When a (111) slab of LiPd$_3$ in Pm$\bar{3}$m (9.0 Å slab) is calculated with PBE, the E$_{vac}$ − E$_F$ is 4.67 eV. We ran PBEsol on a (10$\bar{1}$0) slab of Ni$_2$Ge (dinickel germanide) in P6$_3$/mmc (3.4 Å slab) and found that its specific surface energy is 1.80 J m⁻².